Formula; Space group; Case; Theory; Remark; Activation energy for migration in the (001) plane neglecting zero-point energy [eV]; Migration energy Em within the (001) plane including r2SCAN ZPE [eV]
Ti2AlC; P63/mmc; interstitial phosphorus diffusion; RPBE on rescaled r2SCAN geometries; not checked against measurements; 0.33; 0.31